Calculated properties

r2SCAN on r2SCAN+rVV10 geometries gives a surface O atom (bonded to 2 La, and to Hf of the adsorbate; accepting an H bond from O; 0.1 Å above the adsorbate-free surface's top heavy atom) beside the adsorbed product of the step O-H* + O-Hf(C5H5)(NMe2)2* → (O)2Hf(C5H5)(NMe2)* + HNMe2 (earlier: HfCp(NMe2)3 binds at O-H and loses NMe2 as HNMe2) on hydroxyl-covered hexagonal La2O3(0001) bearing 10.0 OH groups per square nanometer (coverage 0.83 per nm²) (remark: one of several forms of this termination; the surface is metastable, as it has a lower form; the product may have lower forms) a ground-state Bader charge of O of -1.28 e.
r²SCAN predicts that an In atom (bonded to 5 O; 3.87 Å from the defect) at interstitial H (charge +1; as a hydroxyl; nearest metals In at 2.6 Å, In at 2.6 Å, Ga at 2.6 Å, Ga at 2.7 Å and In at 3.0 Å) in amorphous oxide with a metal composition of In:Ga:Zn = 3:2:1 (remark: such values missed their lab check, which had only other elements; a learned potential made the glass) has a C_Q(¹¹⁵In) of 224 MHz and a quadrupolar asymmetry parameter η_Q of 0.81.
harmonic transition-state theory on r2SCAN+rVV10//rev-vdW-DF2 predicts that SiH4(ads) → SiH3(ads) + H(ads) over EtCp-precovered (1.9 per nm²) Co/Si-terminated CoSi(100) (1.56 nm² cell) (remark: the same calculation in rev-vdW-DF2 missed its lab check on clean surfaces' barriers; it may split as it lands; the saddle has no imaginary mode on a rigid slab; the saddle is mainly another motion than the bond's breaking; the slab's lower magnetic state isn't used) has a log10 of the forward rate constant in s⁻¹ at 200 °C of 11.1, a log10 of the forward rate constant in s⁻¹ at 300 °C of 11.2 and a log10 of the forward rate constant in s⁻¹ at 400 °C of 11.3.
rev-vdW-DF2 predicts that H adatom on Ir(111) precovered with 5.0 CH3C per nm² (1.61 nm² cell) (remark: this method missed its lab check on clean surfaces; the clean surface's cell may differ in width) has a change in E_ads with respect to the pristine surface (positive = less strongly bound) of 0.05 eV.